Simulation summary

We ran dielectric-dependent range-separated hybrid r2SCAN on N on S's site in free-standing monolayer MoS2 (2H) under 2% biaxial compression (remark: such values missed their lab check) and found that its E(+1/0) - E$_{VBM}$ is 0.10 eV, its E$_{CBM}$ - E(+1/0) is 2.91 eV, its (+1/0) transition level referenced to vacuum is -6.47 eV, its E(0/-1) - E$_{VBM}$ is 1.31 eV, its E$_{CBM}$ - E(0/-1) is 1.70 eV and its (0/-1) transition level referenced to vacuum is -5.27 eV.
When a Re substitutional in diamond-cubic Ge (net magnetization 1 μB (q = 0), 0 μB (q = -1)) is calculated with HISS (remark: this method missed its lab check), the E(0/-1) - E$_{VBM}$ is 0.33 eV and the E$_{CBM}$ - E(0/-1) is 0.74 eV.
We ran TASK on r2SCAN geometries on crystalline SiGe (F-43m) containing 6.25 Pb_Si impurities per hundred Si sites (1.5×10²¹ cm⁻³) (ordered alloy, periodic dopants in charge state q = 0, undoped lattice parameters from r2SCAN, w/o SOC) (remark: not checked against measurements) and found that its doped-to-undoped conduction band velocity ratio at the filling level for one electron per dopant, corrected for supercell band folding is 1.01, its spectral weight retained by the unfolded CB at the energy that one electron per dopant would fill it to is 92 %, its projection of the conduction band onto Pb atoms at the Fermi energy for one electron per dopant atom is 5.0 % and its projected weight of the undoped conduction band on the atom to be replaced, at the level one electron per dopant would reach is 3.0 %.
When an O vacancy with added H and F near the interface of amorphous Al2O3 on amorphous InGaZnO4 (1.5 Å into the amorphous InGaZnO4 from interface 1) is calculated with HSE06 (remark: one site in one model; a nearby site is lower; a lower state of another sort isn't counted; a lower structure may be missing; not checked against measurements), the reaction energy for passivation with H$_2$ and F$_2$ molecules as sources and sinks of atoms (negative if exothermic), E$_F$ at mid-gap of amorphous InGaZnO$_4$ is -5.35 eV and the passivation reaction energy (negative if exothermic) from HF (Fermi level at mid-gap of amorphous InGaZnO4) is -2.45 eV.
We ran r2SCAN on an O atom (bonded to 4 In at 2.08 to 2.29 Å) in amorphous In2O3 (defect-free, quenched sample 4) (remark: such values missed their lab check; a learned potential made the glass) and found that its C_Q(¹⁷O) is -2.83 MHz and its asymmetry η$_Q$ of the quadrupole coupling tensor is 0.58.
We ran CCSD(T)//ωB97X-D3(BJ) on gaseous TeHCl (name: chlorohydridotellurium) and found that its adiabatic electron affinity is 1.64 eV.
When a Ga atom (bonded to 5 O; 3.91 Å from the defect) at an O vacancy holding one H (charge +1; as H on metal; the missing O was bonded to 3 In and 1 Zn; nearest metals In at 1.9 Å, In at 2.5 Å, In at 2.5 Å, Zn at 2.6 Å and In at 3.3 Å) in amorphous indium gallium zinc oxide with an atomic ratio of In:Ga:Zn = 5:1:3 is calculated with LAK on r2SCAN geometries (remark: such values missed their lab check; a learned potential made the glass; includes a lasting rearrangement of the glass), the ⁷¹Ga quadrupole coupling C_Q (eQV_zz/h) is -15.4 MHz.
We ran HSE06 on r2SCAN geometries on an O atom (bonded to 2 In and 1 Zn at 1.92 to 2.08 Å) in amorphous In-Ga-Zn oxide (In:Ga:Zn = 2:2:1) (defect-free, quenched sample 4) (remark: such values missed their lab check; a learned potential made the glass) and found that its C_Q(¹⁷O) is 4.97 MHz.
We ran r2SCAN on Cu at the Ir(111)/TaN(0001) coincidence interface with Ta-terminated WC-type TaN (Γ = 1/1.02 atoms/nm², 16:13 interface supercell, twisted by 13.9°, TaN lattice strained 2.7% and 2.7%) (remark: not checked against measurements; an idealized interface, with no sites tried inside the TaN) and found that its minimum segregation energy over all sites, relative to a substitutional site in bulk Ir (negative if bound) is -0.28 eV.
We ran r2SCAN + Boltzmann transport with a constant mean free path on Bi$_2$Pd$_2$Sr [P4/nmm] (r2SCAN-optimized geometry) (remark: this method missed its lab check; without dispersion, so weakly bound layers or chains may lie too far apart; a component's sign depends on the scattering that is assumed; so anisotropic that a polycrystal's value can lie far from the mean) and found that its 295 K ordinary Hall coeff. (low field, B along a, − for electrons, + for holes) is 3.18 ×10⁻¹⁰ m³/C, its 295 K low-field ordinary Hall coefficient (B along c, electrons negative, holes positive) is 1.16 ×10⁻¹⁰ m³/C and its directionally averaged low-field Hall coefficient R$_0$ at T = 295 K is 2.50 ×10⁻¹⁰ m³/C.
We ran scalar-relativistic r2SCAN on the isolated neutral S–Zr diatomic system (minimum-energy electronic state among those found) and found that its ε$_{HOMO}$(R = 0.5 Å) is -5.08 eV, its ε$_{HOMO}$(R = 0.6 Å) is -4.93 eV, its ε$_{HOMO}$(R = 0.7 Å) is -5.33 eV, its ε$_{HOMO}$(R = 0.8 Å) is -4.39 eV, its ε$_{HOMO}$(R = 0.9 Å) is -3.04 eV and its ε$_{HOMO}$(R = 1 Å) is -3.20 eV.
When an isolated pair of neutral Be and Br atoms (lowest electronic state found, relative to the separate atoms) is calculated with scalar-relativistic LDA (remark: not checked against measurements), the V(r = 0.35 Å) is 851.1 eV, the V(r = 0.4 Å) is 618.8 eV, the V(r = 0.45 Å) is 452.0 eV, the V(r = 0.5 Å) is 333.7 eV, the V(r = 0.6 Å) is 190.9 eV and the V(r = 0.7 Å) is 116.8 eV.
When the gas-phase dissociative electron attachment e⁻ + ScCl3(PH3) → ScCl2(PH3) + Cl⁻ is calculated with CCSD(T)//ωB97X-D3(BJ) (remark: not checked against measurements), the 0 K thermochemical threshold energy is 1.98 eV.
We ran r2SCAN on r2SCAN+rVV10 geometries on a Cl atom (bonded to 3 Cu of the surface) of reacted SiMe2Cl2 (split into C2H6ClSi (on Cu) and Cl (on Cu)) on pristine copper (111) substrate (surface coverage 1.14 nm⁻²) (remark: other products may be lower) and found that its ground-state q$_{Bader}$(Cl) is -0.57 e, its Bader atomic charge q(Cl) in the core-hole final state, hole charge counted is -0.04 e and its adsorbate Bader electron gain in the core-hole state (overstates charge transfer) is 0.54.
We ran non-spin-polarized r2SCAN+rVV10//rev-vdW-DF2 on the reaction CH2CO* → CH2* + CO* on Ru(10-15) (remark: the same calculation in rev-vdW-DF2 missed its lab check; these minima needn't be the lowest) and found that its forward energy barrier measured from the nearest reactant-side minimum along the reaction path is 0.248 eV and its reverse reaction barrier, E$_b$,rev, from the minimum reached by downhill relaxation from the TS to the product side is 1.122 eV.
When subsurface F_i beneath Al/Co-terminated CoAl(110) (1.5 F atoms/nm², lowest-energy site 2.15–4.3 Å below the surface) is calculated with rev-vdW-DF2, the lowest of the three vibrational frequencies of F (host atoms fixed) is 195 cm-1, the F local vibrational mode (LVM) frequency, middle of three, host frozen is 253 cm-1 and the highest of the three vibrational frequencies of F (host atoms fixed) is 577 cm-1.
When an O atom (bonded to 3 Al at 1.81 to 1.94 Å; 2.1 Å from the defect's centre; 4.7 Å into the amorphous Al2O3 from the interface at the Ga face (0001) of GaN) at an O vacancy (charge 0; 4.8 Å into the amorphous Al2O3 from the interface at the Ga face (0001) of GaN) in a stack of Al$_2$O$_3$-on-GaN heterostructure with (0001) substrate orientation is calculated with r2SCAN ΔSCF on HSE06 geometries (remark: atoms' shifts narrowly missed their lab check; one small model of the interface; the glass has partly ordered), the ΔE$_B$(O 1s) relative to the same atom in the defect-free system is 0.89 eV.
We ran r2SCAN+rVV10 on a free-standing (100) film of 8 cation layers cut from rutile (P42/mnm) TiO2 (bare) (remark: the same calculation in HSE06 missed its lab check; the k-mesh can miss a band edge) and found that its IE from the bulk valence band edge (two-face mean) is 7.71 eV.
When gas-phase ligand exchange between AlF$_3$ and SiH$_2$Cl$_2$ to form AlHF$_2$ and SiHCl$_2$F is calculated with transition-state theory with Eckart tunneling on CCSD(T)//ωB97X-D3(BJ) (remark: not checked against measurements), the log10 rate constant (cm3 molecule-1 s-1, 100 °C, high-P limit) is -20.0, the log10 rate constant (cm3 molecule-1 s-1, 200 °C, high-P limit) is -18.8, the log10 rate constant (cm3 molecule-1 s-1, 300 °C, high-P limit) is -18.0 and the log10 rate constant (cm3 molecule-1 s-1, 400 °C, high-P limit) is -17.4.
When WO$_2$* → WO* + O* on the Si-terminated tetragonal WSi$_2$(112) surface is calculated with r2SCAN+rVV10//rev-vdW-DF2 (remark: the same calculation in rev-vdW-DF2 missed its lab check; the surface itself rearranges), the intrinsic activation energy of the surface step, from the adsorbed reactant is 1.59 eV.
When fluorine trapped by the silicon vacancy in Ni$_3$Si [Pm$\bar{3}$m] (relative to the defect-free crystal, F adjacent to 12 Ni, HF as F source and H$_2$ as by-product, pure Si as reservoir for the removed Si) is calculated with RPBE on rescaled r2SCAN geometries (remark: not checked against measurements), the solution energy without ZPE correction is 5.29 eV.
When Cu in an interstitial position in β-Ga$_2$O$_3$ [C2/m] (direction-averaged, defect charge +1, carrier-phonon scattering not included) is calculated with r2SCAN + T-matrix and Boltzmann transport (remark: this method missed its lab check on dopants that give free carriers; the defect's scattering is probably a little low), the defect density required to reduce the lattice thermal conductivity by 10% at room temperature is 4.8e+19 cm⁻³ and the defect density required to reduce the lattice thermal conductivity by 50% at room temperature is 8.3e+20 cm⁻³.
When the fragmentation pathway [PtCl2(CO)2]⁺ → PtCl(CO)2 + [Cl]⁺ (gas phase) is calculated with ωB97M-V//ωB97X-D3(BJ) (remark: not checked against measurements), the fragmentation energy at 0 K is 6.60 eV.
We ran PBE0-D3(BJ)//ωB97X-D3(BJ) on the gas-phase DEA process e⁻ + Si(OH) → Si + OH⁻ (remark: not checked against measurements) and found that its 0 K thermochemical threshold energy is 3.37 eV.
When the wet-etch step in which H$_3$PO$_4$ in water breaks the Mo-O bond of the MoO$_3$ cluster model MoO$_2$(OH)-OMoO$_2$OH (3 additional explicit water molecules, 1 M etchant, pathway in which the metal first binds the incoming group) is calculated with ωB97M-V/C-PCM//B3LYP-D4 (remark: this method missed its lab check; includes the metal's uptake of water; the metal may hold too few waters; forms with a further bridge, which can be much lower, were left out), the ΔG$_{RC}$ relative to isolated reactants (T = 25 °C) is 9.0 kJ mol⁻¹, the relative Gibbs energy of TS1 (Mo-O formation, 25 °C, separated reactants taken as zero) is 27.2 kJ mol⁻¹, the G(intermediate) − G(separated reactants) at 25 °C (bond intact, new non-aqua ligand on the metal) is 19.6 kJ mol⁻¹, the Gibbs energy of the Mo–O cleavage transition state (TS2) at 25 °C measured from the reactants at infinite separation is 20.6 kJ mol⁻¹ and the relative Gibbs energy of the post-reaction complex (25 °C, separated reactants as zero) is 18.8 kJ mol⁻¹.
We ran PBEsol on C solute atom at the [1$\bar{1}$0]-axis Σ11 symmetric tilt CSL boundary on the (113) plane of fcc Ir (1 solute atom per 0.86 nm²) (remark: the same calculation in r2SCAN missed its lab check) and found that its minimum segregation energy over all sites, relative to an interstitial site in bulk Ir (negative if bound) is -0.56 eV.
When the reaction Al* + 3 F* + 3 H(Me2amd)(g) → Al vacancy + Al(Me2amd)3(g) + 3 HF(g) (Me2amd = N,N'-dimethylacetamidinate) at a top Al atom (originally bonded to 2 O and 2 F) on amorphous Al2O3 with 7.2 F per nm² (1.11 nm² cell) is calculated with ωB97M-V//r2SCAN+rVV10 (remark: r2SCAN+rVV10 missed its lab check on which materials etch; one patch of a glass that a learned potential made; the surface is metastable, as it has a lower form), the ΔE$_{overall}$ per atom removed is 4.10 eV.
When CH$_3$C(O)NCH* dissociation into CH$_3$C(O)N* and CH* on Ni(111) is calculated with RPBE//rev-vdW-DF2, the intrinsic activation energy of the surface step, from the adsorbed reactant is 1.11 eV.
We ran DD-RSH-CAM on B in an interstitial position in m-O$_2$Zr and found that its nearest-neighbour distance d$_{NN}$ of B (neighbour: O), charge +3 is 1.42 Å, its nearest-neighbour distance d$_{NN}$ of B (neighbour: O), charge +1 is 1.39 Å and its nearest-neighbour distance d$_{NN}$ of B (neighbour: O), charge -1 is 1.49 Å.
We ran r2SCAN on r2SCAN+rVV10 geometries on an N atom (in C4H10N; bonded to 2 C, and to Si of the surface) of reacted SiH3(NEt2) (split into SiH3 (on Si) and C4H10N (on Si)) on bare Si(100) p(2×2) surface with tilted dimers (surface coverage 0.85 nm⁻²) (remark: other products may be lower) and found that its ground-state q$_{Bader}$(N) is -1.58 e, its Bader atomic charge q(N) in the core-hole final state, hole charge counted is -1.36 e and its adsorbate Bader electron gain in the core-hole state (overstates charge transfer) is 0.18.
When gaseous 1,3-C4F6⁻ (doublet, anion of: hexafluoro-1,3-butadiene) is calculated with ωB97X-D3(BJ), the minimum Hirshfeld charge on a single F atom is -0.14 e, the highest q$_{Hirshfeld}$ among the F atoms is -0.11 e, the minimum Hirshfeld charge on a single C atom is -0.10 e, the highest q$_{Hirshfeld}$ among the C atoms is -0.02 e, the lowest integrated spin density on a single F atom (Hirshfeld partitioning) is 0.00 and the maximum Hirshfeld N$_α$ − N$_β$ on one F atom is 0.06.
We ran LAK on r2SCAN geometries on an O atom (bonded to 3 In and 1 Zn; 3.75 Å from the defect) at interstitial H (charge +1; as a hydroxyl; nearest metals Zn at 2.2 Å, In at 2.5 Å, In at 2.5 Å, Zn at 2.7 Å and In at 2.8 Å) in amorphous In-Zn mixed oxide with a molar In-to-Zn ratio of 5:1 (remark: such values missed their lab check; a learned potential made the glass) and found that its C_Q(¹⁷O) is 1.66 MHz.